Computed values

When AgGe2SbTe4 (P4/mmm, No. 123) is calculated with r2SCAN+rVV10, the share of sunlight that a flat surface absorbs is 23 %, the plasmonic quality −ε1/ε2 at 633 nm is 1.02, the reflectance at 633 nm is 79 %, the transmittance of daylight through a film 10 nm thick is 16 %, the contrast of the reflectance between polarisations at 633 nm is 1 points and the mean ε2 of the transitions between bands from 800 to 2500 nm is 93.4.

We ran r2SCAN on NiSbZn (F-43m, No. 216) and found that its share of sunlight that a flat surface absorbs is 39 %, its plasmonic quality −ε1/ε2 at 300 nm is 0.00, its reflectance at 300 nm is 41 % and its transmittance of daylight through a film 10 nm thick is 30 %.